Calculated properties

According to TASK, vacant O site near the boundary between non-crystalline Al2O3 and non-crystalline InGaZn4O7 (at a depth of 0.1 Å in amorphous Al2O3 from interface 1, with 2 Al and 2 Zn nearest neighbors) (remark: one site in one model; one charge is only metastable; a nearby site is lower; a lower state of another sort isn't counted; not converged with the cell's size; a lower structure may be missing; the same calculation in HSE06 missed its lab check) has a +2/+1 trap level above the valence band edge of amorphous InGaZn4O7 of 2.64 eV.